Q: What does DFT-LDA give for tetragonal Cl5Cs3Na2 (space group P4/mmm, No. 123) (remark: doubtful: it includes the strain energy of another functional's geometry)?
A: The E_form is -1.9 eV/atom.

Q: What does hybrid DFT (HSE06) give for a sheet of BiI3?
A: The calculated E_g^dir is 3.443 eV.

When unstrained BrRb (rocksalt, Fm-3m) is measured, the band gap is 7.4 eV.
Q: What does GW (G0W0 from PBEsol) give for cubic BrRb (space group Fm-3m, No. 225) (using the KBr cell parameters)?
A: The calculated E_g^dir is 7.088 eV.

Task: estimate the DFT (PBE) result for Ge3C5 (space group P-43m).
Answer: atomic volume 10 Å³/atom

Task: estimate the DFT (PBEsol) result for rhombohedral Ge3N8Si3 (space group R-3m, No. 166) (ε_[1-100] = +2.4%, uniaxial).
Answer: atomic volume 9 Å³/atom

Q: What does GW (G0W0 from PBE) give for GeSiO4 (space group Cmmm) (+3% biaxial strain in the (001) plane)?
A: The calculated E_g^dir is 5.102 eV.

Q: What does rSCAN give for cubic Ag3NO4 (space group P-43n, No. 218)?
A: The calculated bandgap energy is 0.1 eV.

Task: estimate the DFT (PBE) result for SnSeTe (space group P-3m1) (remark: doubtful: it includes the strain energy of another functional's geometry).
Answer: E_form -0.1 eV/atom